{"compound": "AlN", "system": "substitutional Ag on the Al site, charge +1, spin 3/2, about C3v symmetry, nucleus: N with 3 Al at 1.89 Å and 1 Ag at 2.13 Å, 2.13 Å from the atom with the most spin", "method": "DD-PBE0 on HSE06 geometries", "a_iso(¹⁴N) [MHz]": 5.76, "dipolar hyperfine coupling T of ¹⁴N (A∥ = A_iso + 2T) [MHz]": 6.74, "¹⁴N NQCC [MHz]": 3.88, "net spin within the atom's Voronoi cell [electrons]": 0.458}